compound; system; functional; remark; quadrupole coupling C_Q of ⁷¹Ga [MHz]
InGaZnO₄ quenched into the amorphous state at 270 K ps⁻¹; "Ga atom (bonded to 5 O; 3.48 Å from the defect) at interstitial H (charge -1; as a hydroxyl; nearest metals Ga at 2.5 Å, Zn at 2.6 Å, Zn at 2.7 Å, In at 2.7 Å and Zn at 2.8 Å)"; HSE06 on r2SCAN geometries; "such values missed their lab check; a learned potential made the glass; it may ionize in a larger cell; metals trap two of the electrons, and in HSE06 such forms are almost never as stable as charge +1; includes a lasting rearrangement of the glass; the sign means little, as η is near 1"; -12.7